First-principles data

Q: What does r2SCAN+rVV10 give for a surface Al atom (bonded to F and 4 O, and to S of the adsorbate; 1.8 Å below the adsorbate-free surface's top heavy atom) beside intact adsorbed H2S on amorphous Al₂O₃ with 7.2 F atoms/nm² (adsorbed at an areal density of 0.90/nm²) (remark: one small patch, and a learned potential made the glass; the surface is metastable, as it has a lower form; a bond of the surface opens)?
A: The bond length Al-F is 1.82 Å, the shortest bond length Al-O is 1.83 Å, the longest bond length Al-O is 2.09 Å and the bond length Al-S (to the adsorbate) is 2.49 Å.